a Si dangling bond (backed by three O) with As in place of the Si near the interface of SiO2 on Si0.5Ge0.5(001) strained to Si, 3.2 Å into the amorphous SiO2 from interface 2 by HSE (remark: one site in one model; not checked against measurements) -> passivation reaction energy (negative if exothermic) exchanging atoms with grey As and Si (Fermi level at mid-gap of Si0.5Ge0.5) 1.77 eV
Si dangling bond (backed by three C) with As in place of the Si near the interface of nitrided SiO2 on the polar faces of 4H-SiC, interface 1, nitrided SiO2 against the Si face ((0001)) of 4H-SiC, 0.7 Å into the 4H-SiC by HISS (remark: one site in one model; not checked against measurements) -> passivation reaction energy (negative if exothermic) exchanging atoms with grey As and Si (Fermi level at mid-gap of 4H-SiC) 0.05 eV